{"formula": "K3W4O13", "sg": "I4/mmm", "xc": "r2SCAN+U", "average volume per atom [Å³/atom]": 12.8}
{"formula": "demicheleite-(Cl) (BiSCl)", "sg": "Pnma", "measured": "band gap = 1.89 eV (SbSI type)", "xc": "HSE06 with spin-orbit coupling", "calculated VBM–CBM gap [eV]": 1.88}
{"formula": "CuMnTeO6", "sg": "Pnn2", "case": "metal: Li, role: cathode", "xc": "r2SCAN+U", "average potential for lithium uptake down to 1.5 V [V]": 2.27, "specific capacity for lithium down to 1.5 V [mAh/g]": 862, "ΔV/V0 after Li uptake to a lower cutoff of 1.5 V [%]": 117}
{"formula": "BaV3S6I2", "sg": "P321", "xc": "r2SCAN+rVV10", "average volume per atom [Å³/atom]": 27.9}
{"formula": "ZnGaAsTe", "sg": "Pmn21", "xc": "r2SCAN", "r2SCAN electronic dielectric constant": 9.95}
{"formula": "Ni2BeH", "sg": "I-4m2", "xc": "PBE", "magnetic moment per atom [Bohr magnetons per atom]": 0.00}
{"formula": "Tl3ScF6", "sg": "Fm-3m", "xc": "r2SCAN", "average volume per atom [Å³/atom]": 19.5}
{"formula": "Sr2CoO3Cl", "sg": "P4/nmm", "xc": "PBE", "formation energy [eV per atom]": -2.11}
{"formula": "Sr2NI", "sg": "R-3m", "xc": "r2SCAN", "calculated density [g/cm3]": 4.85, "energy relative to competing phases [meV per atom]": -68, "atomisation energy per atom [eV per atom]": 3.71}
{"formula": "Lu2SeF4", "sg": "R-3m", "xc": "r2SCAN", "calculated VBM–CBM gap [eV]": 4.04}
{"formula": "Ba2Al4GeSi3", "sg": "P4mm", "xc": "r2SCAN", "calculated VBM–CBM gap [eV]": 0.00}
{"formula": "RbNa3Pd2C4", "sg": "P3m1", "xc": "r2SCAN+rVV10", "formation energy [eV per atom]": 0.06}
{"formula": "Nb3MnCo4B2", "sg": "P4/mbm", "xc": "r2SCAN", "calculated density [g/cm3]": 8.44, "atomisation energy per atom [eV per atom]": 5.67, "electronic density of states at the Fermi level N(EF) [per eV per atom]": 0.513}
{"formula": "ordered Mg1.5Zn1.5N2", "sg": "I2_13", "xc": "r2SCAN", "r2SCAN electronic dielectric constant": 6.26}
{"formula": "NiPS3", "sg": "C2/m", "measured": "optical gap = 1.6 eV (monoclinic)", "xc": "r2SCAN+rVV10", "calculated Eg (direct) [eV]": 1.63}
{"formula": "LiMnGe", "sg": "F-43m", "xc": "PBE", "calculated VBM–CBM gap [eV]": 0.00}